Simulation summary

When the reaction Hf-O + HCl → Hf-Cl + H-O of one molecule with one Hf-O bond in amorphous-phase Hf₂Si₂O₅N₂ (at one 2.02 Å bond picked for a low transition state, with the attacked Hf bonded to 3 O and 2 N, and the leaving O to 1 Si and 1 Hf at an angle of 104° to the bond) is calculated with r2SCAN+rVV10 (remark: this method missed its lab check on reaction energies; a learned potential made the glass; the search is unsure in glasses with a metal; the attacked bond doesn't fully break), the reaction energy (from the free gas and the empty glass, negative if favourable) is 0.00 eV.

When the reaction Al(CH3CH(CH2)CH3)3Br* + ZrBr3* → Al(CH3CH(CH2)CH3)2Br* + Zr(CH3CH(CH2)CH3)Br3* on Al-terminated D023-ZrAl3(110) is calculated with r2SCAN+rVV10//rev-vdW-DF2 (remark: this method puts whole depositions too far uphill), the reaction energy (each species adsorbed separately) is -1.06 eV.

When the reaction SiH2Br* → SiHBr* + H* on Si-terminated HfSi(210) (axes b < c < a) is calculated with rev-vdW-DF2 (remark: not checked against measurements), the reaction energy (each species adsorbed separately) is 0.05 eV.

When the dissociation of adsorbed CH₃CH₂OH into CH₂CH₂OH* and H* on Ru(0001) bearing 1.3 2,3-dimethyl-1,3-butadiene per nm² (1.59 nm² cell, dmbd: 2,3-dimethylbutadiene) is calculated with RPBE//rev-vdW-DF2 (remark: not checked against measurements), the reaction energy (each species adsorbed separately) is 0.19 eV.

When the reaction Ge-Se + HCl → Ge-Cl + H-Se of one molecule with one Ge-Se bond in amorphous-phase GeSe₂ (at one 2.35 Å bond picked as typical, with the attacked Ge bonded to 4 Se, and the leaving Se to 2 Ge at an angle of 107° to the bond) is calculated with r2SCAN on r2SCAN+rVV10 geometries (remark: the same calculation in r2SCAN+rVV10 missed its lab check on reaction energies; a learned potential made the glass), the reaction energy (from the free gas and the empty glass, negative if favourable) is 0.67 eV.

We ran RPBE//rev-vdW-DF2 on HCHO* → HCO* + H* on Cp-precovered Mo(110) (2.3 Cp/nm²) (1.75 nm² cell) (remark: not checked against measurements) and found that its reaction energy (each species adsorbed separately) is -0.31 eV.

When the reaction Al(C2H5)(acac)* → Al(acac)* + C2H5* on Al/Ru-terminated RuAl(110) (acac: acetylacetonate) is calculated with rev-vdW-DF2 (remark: this method puts whole depositions too far uphill), the reaction energy (each species adsorbed separately) is 0.26 eV.

When the etch step F(g) → F (on its neighbour Si), with the surface's Si-Si parted (the first reaction of F• near the Si-Si back bond of (*Ge)(*Si)SiF2; once the site has reacted with 1 F2; Ge in place of one of the site's Si neighbours) on F-terminated Si(100)-(2×1), one F per dimer atom (1.18 nm² cell) is calculated with HSE06-D3(BJ)//r2SCAN+rVV10 with a ωB97M-V cluster correction (remark: not checked against measurements), the reaction energy (from the separated reactants to the product) is -3.00 eV.